With GGA-PBEsol, we obtain for tetragonal Zn2HgSeTe2 (I-4m2) a ΔHf of -0.36 eV per atom.